First-principles data

r2SCAN with HSE06 band edges gives the WIr3/ZnSe(001) interface (remark: this method failed its lab check) an electron barrier of 1.70 eV and a hole barrier of 0.59 eV.

r2SCAN+rVV10 gives Im-3m Nb(100) on Fm-3m PbS(100) a shortest distance across of 2.43 Å and an interface dipole of -0.45 eV.

r2SCAN+rVV10 with HSE06 band edges predicts that P-62m TaN(10-11) on I4/mmm BaO2(001) (remark: this method failed a lab check: a barrier's change between two metals on one substrate) has an electron barrier of 2.83 eV and a hole barrier of 1.03 eV.

r2SCAN+rVV10 predicts that the monoclinic Al2O3(100)/cubic RuAl(110) interface (remark: this method missed its lab check) has a static permittivity of the film's bulk crystal along the normal of 8.03 and an electronic permittivity of the film's bulk crystal along the normal of 3.01.

r2SCAN+rVV10 with HSE06 band edges gives half-Heusler TmNiSb(110) on cubic FeSi(110) (remark: 4f levels left out) a valence offset (film less substrate) of 0.26 eV and a conduction offset (film less substrate) of -0.82 eV.

r2SCAN+rVV10 with HSE06 band edges predicts that rhombohedral MoS2(0001) on orthorhombic RbO(013) has a valence offset (film less substrate) of -0.32 eV and a conduction offset (film less substrate) of -2.41 eV.

r2SCAN+rVV10 predicts that the fcc Co(111)/monoclinic In2Ge2O7(010) interface (remark: this method failed a lab check: work of separation) has a work of separation of 1.81 J/m².

r2SCAN with HSE06 band edges gives Ni2Si on In2AsP(001) (remark: this method failed a lab check: a barrier's change between two contacts on one III–V crystal; this method failed a lab check: a barrier's change between two nitrides or other such compounds on Si or Ge) an electron barrier of 0.08 eV and a hole barrier of 0.67 eV.

r2SCAN+rVV10 gives the cubic PbSe(100)/cubic BP(110) interface a work of separation of 0.64 J/m², a shortest distance across of 2.07 Å and an interface dipole of -1.18 eV.

a dielectric-dependent hybrid with spin–orbit coupling gives β-Al0.25In0.25Ga1.5O3/β-(Al0.375Ga0.625)2O3, pseudomorphic on β-(Al0.375Ga0.625)2O3(010) an electron barrier from the first layer into the second of 0.848 eV, a calculated first layer's gap of 5.085 eV and a calculated second layer's gap of 5.973 eV.

r2SCAN+rVV10 predicts that P4/nmm BiOCl(001) on P42/mnm RuO2(110) (remark: an idealized interface; this method failed its lab check) has an inverse interface capacitance with relaxed ions of 2.1 m²/F and an added equivalent oxide thickness with relaxed ions of 0.7 Å.

r2SCAN predicts that Pd3B on AlN(10-10) has an interface energy of 1.96 J/m².

r2SCAN predicts that the HfGa2/GaAs(001) interface has an interface energy of 0.64 J/m².

r2SCAN+rVV10 predicts that Fm-3m DyH2(110) on Fd-3m Lu2Ti2O7(110) (remark: this method failed a lab check: work of separation) has a work of separation of 1.92 J/m².

r2SCAN+rVV10 with HSE06 band edges gives Pm-3n Nb3Te(110) on F-43m AlP(110) (remark: this method failed a lab check: a barrier's change between two metals on one substrate) an electron barrier of 0.66 eV and a hole barrier of 1.60 eV.

HSE06 predicts that Ga in place of Si at the interface of PtSi(001) on Si(001) (0.84×10¹⁴ per cm²) (remark: an idealized interface; the same calculation in r2SCAN failed its lab check) has a segregation energy (from the interior of Si) of -1.47 eV, a segregation energy (from the interior of PtSi) of 0.06 eV, a partition energy (inside PtSi less inside Si) of -1.53 eV and a shift of the electron barrier (doped less clean) of -0.01 eV.

r2SCAN+rVV10 gives the Os(0001)–Pb-ended tetragonal perovskite-structured PbTiO3(100) interface (remark: this method failed a lab check: a work of adhesion's change between two substrates) a work of separation of 1.04 J/m², a work of adhesion (at most twice the metal's surface energy) of 1.04 J/m² and a contact angle of 136 degrees.

r2SCAN+rVV10 gives the cubic HfC(100)/tetragonal Rb2HgO2(001) interface a shortest distance across of 3.47 Å and an interface dipole of 1.33 eV.

r2SCAN+rVV10 gives the D0a TaNi3(001)/rhombohedral AlF3(10-11) interface (remark: this method failed a lab check: work of separation) a work of separation of 0.83 J/m².

r2SCAN+rVV10 with HSE06 band edges predicts that rhombohedral ZnSnF6(01-12) on cubic K2Pt(110) has a valence offset (film less substrate) of -6.18 eV and a conduction offset (film less substrate) of -1.68 eV.

HSE06 with spin–orbit coupling gives AlGaN (Al fraction 0.875)/InGaN (In fraction 0.0625), pseudomorphic on GaN(0001) (remark: this method failed a lab check: barrier for holes) a hole barrier from the first layer into the second of -0.547 eV.

r2SCAN with HSE06 band edges gives the NiAs/CdS(0001) interface (remark: this method failed a lab check: a barrier's change between two contacts on one III–V crystal; this method failed a lab check: a barrier's change between two nitrides or other such compounds on Si or Ge) an electron barrier of 0.36 eV and a hole barrier of 1.81 eV.

r2SCAN gives Ag alloyed with S (T = 500 K) a free energy of segregation to grain boundaries of -0.504 eV, a segregation energy at the deepest site of -0.754 eV and a volume added per dissolved atom of 1.370 Å³.

r2SCAN predicts that a crystalline TiAlN2 gate electrode on ZrO2, with 7 O/nm² at the interface (remark: a learned potential made the glass; this method failed its lab check) has an effective work function of 5.897 eV.

r2SCAN+rVV10 predicts that Fm-3m NiSi2(110) on F-43m TiPtGe(110) (remark: this method failed a lab check: work of separation) has a work of separation of 2.59 J/m².

r2SCAN+rVV10 predicts that the Be(0001)–Re-ended rhenium diboride-structured ReB2(0001) interface has a work of separation of 4.76 J/m², a work of adhesion (at most twice the metal's surface energy) of 3.99 J/m², a contact angle of 0 degrees and a spacing of 1.82 Å.

HSE06 with spin–orbit coupling gives CdSe0.3125Te0.6875/CdTe on CdTe(001) an electron barrier from the first layer into the second of 0.284 eV, a hole barrier from the first layer into the second of -0.076 eV, a calculated first layer's gap of 1.059 eV and a calculated second layer's gap of 1.266 eV.

a dielectric-dependent hybrid with spin–orbit coupling gives CaZrO3/SrHfO3, pseudomorphic on Sr0.5Ca0.5Zr0.75Sn0.25O3(001) (remark: this method failed a lab check: barrier for electrons) an electron barrier from the first layer into the second of 0.263 eV.

r2SCAN with HSE06 band edges predicts that the ReB2/6H-SiC(0001) interface (remark: this method failed its lab check) has an electron barrier of -0.01 eV and a hole barrier of 2.92 eV.

r2SCAN+rVV10 with HSE06 band edges predicts that c-BN(110) on cubic InSb(110) has a valence offset (film less substrate) of -2.67 eV and a conduction offset (film less substrate) of 3.03 eV.

HSE06 predicts that H as an interstitial at the interface of Al(001) on Si(001) (1.69×10¹⁴ per cm²) (remark: the contact is strongly strained; an idealized interface; the same calculation in r2SCAN failed its lab check) has an energy relative to the main interface site (as an interstitial, in the interior of Si) of 1.40 eV, an energy relative to the main interface site (as an interstitial, in the interface) of 0.00 eV and an energy relative to the main interface site (as an interstitial, in the interior of Al) of 0.53 eV.

r2SCAN with HSE06 band edges gives the ScSi/ZnTe(110) interface (remark: this method failed a lab check: a barrier's change between two contacts on one III–V crystal; this method failed a lab check: a barrier's change between two nitrides or other such compounds on Si or Ge) an electron barrier of 0.83 eV and a hole barrier of 1.13 eV.